- BiSb3Te3 in #166: r2SCAN+rVV10 heat of formation -0.14 eV per atom